DFT results

strained cells' stresses (r²SCAN+rVV10) predicts that ordered ZnTe0.5Se0.5 [P-4m2, No. 115] has a longitudinal modulus, as AMSET was given it of 95 GPa.

r2SCAN predicts that CaCuAl4 [Cmcm] has a shear modulus of 57 GPa and a Young's modulus of 137 GPa.